Simulation summary

## Br6K2RbSb (space group R3, rhombohedral)
r²SCAN results
lattice constant a: 8.138 angstrom
c lattice constant: 20.93 angstrom

## Sr3Cr2O8 (space group C2), neutral Sr vacancy (8-fold site), 26-atom cell
r²SCAN results
maximum host-atom displacement: 0.310 angstrom

## HI2La, neutral La monovacancy in a sheet, 64-atom cell
HSEsol results
calculated largest energy gap near the Fermi level: 1.916 eV
calculated energy separation between the highest filled and lowest empty states: 1.448 eV
net magnetic moment of the simulation cell (spin only): 3 μ_B

## C2SeSnZr4 (space group P-6m2, hexagonal), (11-20) surface, 8.5 Å film
r²SCAN results
average nearest-neighbour interatomic distance: 2.394 angstrom
film thickness (nucleus to nucleus): 7.665 angstrom
smallest interatomic separation: 2.190 angstrom

## ScIr2In (space group P4/mmm)
GGA-PBEsol results
N(E) within ~0.4 eV of E_F: 0.232 states/eV per atom

## F8Ge2Zr (space group C2/m, monoclinic)
rVV10 results
formation energy per atom: -2.95 eV per atom

## Bi3Se4 (space group R-3m), Ti substituting for Bi (site 1 of 2), 1 in 12
r2SCAN+D3(BJ)-ATM results
substitutional energy: -1.48 eV

## Al4As3InP2 (space group Cm, monoclinic), (010) surface, 6.0 Å film
r2SCAN+D3(BJ) results
conduction band minimum below the vacuum level: 4.89 eV

## Mg2N4SiSn (space group P2_1, monoclinic), substitutional C on the N site (site 4 of 4), 1 in 16
DD-r2SCANH results
calculated largest energy gap near the Fermi level: 2.722 eV
calculated energy separation between the highest filled and lowest empty states: 2.722 eV
net magnetic moment of the simulation cell (spin only): 1 μ_B
max. atomic spin moment m_s: 0.374 μ_B

## As2Ca3PS3Y3 (space group Cm, monoclinic)
HISS results
reciprocal of the direction-averaged inverse hole effective mass: 0.425 m_e
Hill shear modulus: 48.72 GPa
Hill Young's modulus E_H: 118.2 GPa
maximum zone-centre phonon frequency ω_max of the modelled cell: 284.0 cm^-1
energy of mixing ΔE_mix (reference states: CaYAsS and CaYPS, both in space group R3m): 1.125 meV per atom
Poisson's ratio from the Hill-averaged bulk and shear moduli: 0.213

## AuBS2 (space group P2_1, monoclinic)
GGA-PBEsol results
remark: doubtful
average high-frequency dielectric constant: 11.06
directionally averaged long-wavelength refractive index: 3.325

## CsMgBr3 (space group P63/mmc), (10-10) surface, 6.5 Å film
PBEsol+D3(BJ) results
conduction band minimum below the vacuum level: 0.90 eV

## ringwoodite (Mg2O4Si), substitutional Mn on the Si site, 1 in 8
GGA-PBEsol results
net magnetic moment of the simulation cell (spin only): 3 μ_B
max. atomic spin moment m_s: 2.348 μ_B

## La3O9Sc2Y (space group Cm, monoclinic)
r²SCAN results
lattice constant a: 13.11 angstrom
lattice parameter b: 3.880 angstrom
c lattice constant: 9.587 angstrom

## Bi3SbTe6 (space group P2_1/m, monoclinic)
GGA-PBEsol results
incompressibility: 28 GPa

## wurtzite-stannite Cu2S4SnZn, substitutional In on the Zn site, 1 in 4
GGA-PBEsol results
substitutional energy: 1.06 eV